First-principles data

crystal & space group & case & functional & remark & result \\
\hline
alpha-quartz SiO2 & P3221 & C on O's site, net spin 2 μB at charge 0 and 1 μB at charge -1 & r2SCAN meta-GGA & such energies were too low in their lab check & vertical emission energy for radiative capture of an electron by the defect in charge state 0 1.12 eV; vertical photoionization energy for electron emission from charge state -1 3.66 eV; vertical transition energy for radiative hole capture, initial charge state -1 2.95 eV; vertical excitation energy from the VBM to the defect level, initial charge state 0 5.48 eV \\
porous organosilicate glass (SiCOH) with two methyl groups to three Si (modelled as Si27C18O45H54) & - & reaction Si-O + H2 → Si-H + H-O of one molecule with one Si-O bond, at one 1.63 Å bond picked as typical, with the attacked Si bonded to 3 O and 1 C, and the leaving O to 2 Si at an angle of 133° to the bond, at the transition state & r²SCAN+rVV10 & the glass is a bond-switching model & net atomic charge on the attacked Si (Bader) 3.06 e; net Bader charge on the departing O -1.53 e; partial charge (Bader) on the attacking H of the molecule -0.59 e; partial charge (Bader) on the transferred H 0.53 e \\
gaseous CuCp2 & - & name: bis(cyclopentadienyl)copper & ωB97M-V//ωB97X-D3(BJ) & not checked against measurements; spin-contaminated & vertical IP 7.17 eV \\
cubic Y2O3 & - & selenium at the oxygen position & r2SCAN meta-GGA & - & unpaired electron count at charge +6 0.0; unpaired electron count at charge +4 0.0; unpaired electron count at charge +2 0.0; unpaired electron count at charge +1 1; unpaired electron count at charge 0 0.0 \\
CuAl2 & I4/mcm & interstitial H & PBEsol + defect scattering theory & not checked against measurements & direction-averaged residual resistivity per atomic percent in the dilute limit 2.01 μΩ cm per at.% \\
isolated Cl⁰–Cd⁰ atom pair & - & lowest-lying state found, classical elastic scattering, repulsive part of the interaction, vs. relative kinetic energy & scalar-relativistic PBE0 & not checked against measurements; the basis may hold a barely bound electron too tightly & MTCS at 3000 eV 0.636 Å² \\
Cu3Sn & P63/mmc & - & r2SCAN meta-GGA & not checked against measurements & total Fermi surface area, summed over both spins 31.0 Å⁻²; vF (Fermi-surface average) 10.9 ×10⁵ m/s; Fermi-level DOS per atom 0.250 states/(eV atom) \\
diamond cubic Si & Fd-3m & pair made of substitutional tin and substitutional gallium, charge 0, spin 1/2, about C3v symmetry, nucleus: Si with 4 Si at 2.35 to 2.36 Å, 7.74 Å from the atom with the most spin, mean of 3 alike & PBEsol on HSE06 geometries & probably depends on the cell's size; the isotropic part lacks core polarization & isotropic hyperfine constant a(²⁹Si) -2.47 MHz; axial component b of the ²⁹Si hyperfine tensor (A∥ = a + 2b) -1.53 MHz \\
N vacancy near the heterointerface of Al0.25Ga0.75N grown pseudomorphically on GaN(0001) & - & 0.9 Å into the GaN from interface 2 (N-face (000-1) GaN against Al0.25Ga0.75N), site bonded to 1 Al + 3 Ga & HSE06 hybrid DFT & one site in one model; this method missed its lab check & defect level above the GaN VBM for a change of charge from 0 to +1 with atoms frozen in the initial-state geometry 2.38 eV; reorganization energy in the final charge state, q = 0 → +1 0.80 eV; 1D configuration coordinate offset ΔQ, charge states +1/0 2.9 amu^½ Å \\
aqueous reaction [PH(O)2(OCH2CH3)]⁻ + H2O → CH3CH2OH + [PH(O)2(OH)]⁻ & - & 1 M undissociated species in pure water, implicit solvent only & ωB97M-V/C-PCM//B3LYP-D4 & checked against only a few measurements & ΔG at 25 °C -5.5 kJ/mol \\
InGaZnO4 & P2/m & Si on Ga's site next to interstitial F, Ga and Zn ordered in rows, charge +1, spin 1/2, about C1 symmetry & r²SCAN on HSE06 geometries & a lower, rearranged state exists & summed spin population Σρ(F) 0.04 electrons; summed spin population Σρ(Ga) -0.01 electrons; summed spin population Σρ(In) 0.00 electrons; summed spin population Σρ(O) 0.95 electrons; summed spin population Σρ(Si) 0.00 electrons; summed spin population Σρ(Zn) 0.02 electrons \\
OH⁻-induced Si–Si cleavage of Si(SiH3)(OH)F-SiH3 in water (cluster model for Si) & - & 3 additional explicit H₂O, etchant at 1 mol L⁻¹, associative reaction path & r²SCAN-D4/SMD//B3LYP-D4 & this method missed its lab check & ΔG of the reactant complex vs. separated reactants (25 °C) -30.1 kJ/mol; free energy of TS1 with respect to the isolated reactants at 25 °C (Si–O formation with 2 H transfers) 8.7 kJ/mol; Gibbs free energy at 25 °C of adduct intermediate Int1 referenced to the infinitely separated reactants -22.0 kJ/mol; Gibbs free energy ΔG at 25 °C of the second transition state, in which the Si–Si bond breaks, referenced to infinitely separated reactants -7.1 kJ/mol; ΔG(IM2) relative to isolated reactants (bond cleaved, new group on central atom, T = 25 °C) -28.5 kJ/mol; relative Gibbs energy of the third transition state (hydrogen transfer, 25 °C, separated reactants = 0) -35.8 kJ/mol \\
wurtzite GaN & P63mc & Gd on Ga's site, neutral, 1e20 defects/cm³, averaged over directions & r²SCAN + T-matrix and Boltzmann transport & this method missed its lab check & lattice thermal conductivity at 300 K with defect scattering from the mass difference only 130 W/m-K; lattice thermal conductivity at 300 K with defect scattering from force-constant changes only 129 W/m-K \\
SiHCl2 + SiH3Cl abstraction channel of the gas-phase SiHCl3 + SiH3 reaction & - & - & transition-state theory with Eckart tunneling on ωB97M-V//ωB97X-D3(BJ) & - & base-10 logarithm of the high-pressure-limit probability of reaction per collision at 100 °C -15.3; base-10 logarithm of the high-pressure-limit probability of reaction per collision at 200 °C -12.9; base-10 logarithm of the high-pressure-limit probability of reaction per collision at 300 °C -11.4; base-10 logarithm of the high-pressure-limit probability of reaction per collision at 400 °C -10.3 \\
alpha-Al2O3 & R-3c & pair made of a missing aluminum atom and nitrogen at the oxygen position, charge -3, spin 1/2, about C1 symmetry, nucleus: N with 3 Al at 1.82 to 1.89 Å, part of the defect and with the most spin & HSE06 hybrid DFT & - & isotropic hyperfine parameter A_iso of ¹⁴N 22.8 MHz; axial part b of the ¹⁴N hyperfine interaction (A∥ = a_iso + 2b) 40.0 MHz; ¹⁴N NQCC 6.15 MHz; asymmetry of the EFG tensor 0.14; local spin population from Voronoi analysis 0.872 electrons; s-projected spin magnetization within the atom's PAW sphere 0.019 electrons \\
gaseous CuCl(CO) & - & name: carbonylchlorocopper & ωB97M-V without VV10//ωB97X-D3(BJ) & not checked against measurements & rotationally averaged electronic polarisability in the static limit 7.79 Å3 \\